Relaxed structures from a DFT study of the reaction SiH3CH3* → CH3* + SiH3* on Ru/Si-terminated CsCl-type RuSi(110) precovered with 7.2 Cl per nm²

They can include metastable forms and reference structures, such as a clean host or a free molecule. Learned potentials proposed many of the starting structures, and made any amorphous part.

A slab (Cl7Ru32Si32), relaxed in rev-vdW-DF2 with the first 32 atoms held:
71
Lattice="10.1525 0 0 -3.3842 9.5719 0 0 0 25" pbc="T T F"
Ru 0.846 1.196 6
Si 3.384 1.196 6
Ru 5.922 1.196 6
Si 8.46 1.196 6
Si 0 3.59 6
Ru 2.538 3.59 6
Si 5.076 3.59 6
Ru 7.614 3.59 6
Ru -0.846 5.982 6
Si 1.692 5.982 6
Ru 4.23 5.982 6
Si 6.768 5.982 6
Si -1.692 8.375 6
Ru 0.846 8.375 6
Si 3.384 8.375 6
Ru 5.922 8.375 6
Si 0 0 8.072
Ru 2.538 0 8.072
Si 5.076 0 8.072
Ru 7.614 0 8.072
Ru -0.846 2.393 8.072
Si 1.692 2.393 8.072
Ru 4.23 2.393 8.072
Si 6.768 2.393 8.072
Si -1.692 4.786 8.072
Ru 0.846 4.786 8.072
Si 3.384 4.786 8.072
Ru 5.922 4.786 8.072
Ru -2.538 7.179 8.072
Si 0 7.179 8.072
Ru 2.538 7.179 8.072
Si 5.076 7.179 8.072
Ru 4.188 5.987 10.042
Ru 0.881 1.179 10.075
Ru 5.942 1.218 10.065
Si -0.013 3.574 10.137
Ru 2.543 3.579 10.1
Ru 7.61 3.619 10.1
Ru -0.831 6.003 10.065
Ru 0.898 8.381 10.094
Ru 5.956 8.394 10.052
Si 3.433 1.195 10.19
Si 8.444 1.152 10.161
Si 5.073 3.633 10.18
Si 1.68 5.973 10.223
Si 6.738 6.027 10.198
Si 3.409 8.342 10.212
Si -1.653 8.382 10.181
Ru 2.571 0.07 12.141
Ru 4.336 2.432 12.123
Ru 9.282 2.353 12.079
Ru 0.73 4.705 12.117
Ru 5.859 4.92 12.107
Ru -2.522 7.251 12.117
Ru 4.201 9.499 12.141
Si 1.682 2.338 12.169
Si 6.779 2.326 12.173
Si 6.728 9.547 12.19
Si 8.378 4.749 12.266
Ru 2.485 7.121 12.258
Si 3.379 4.815 12.382
Si -0.034 7.078 12.408
Si 1.688 9.53 12.408
Si 5.104 7.2 12.845
Cl 0.564 3.08 14.179
Cl 3.749 3.736 14.327
Cl 7.224 4.374 14.261
Cl -1.203 7.114 14.325
Cl 3.956 0.265 14.354
Cl 2.211 6.904 14.599
Cl 5.399 7.535 14.907
